[PBEsol] Ti2InN (P63/mmc), +0.8% biaxial strain in the (10-10) plane: computed E_gap = 0.00 eV; vs measured: unstrained Ti2InN (Cr2AlC type, P63/mmc): band gap 0 eV (a metal, no gap)
[rev-vdW-DF2] ZnAl4Sb4S (R3m), on the lattice of ZnAl4As4S (remark: doubtful: the gap is so narrow that the bands may be crossed or inverted): computed E_gap = 0.05 eV
[HSE06] ZrCoAs (P4/nmm, No. 129): computed E_gap = 0.00 eV
[HSE06] InAl₂C (P6₃/mmc, No. 194): computed E_gap = 0.00 eV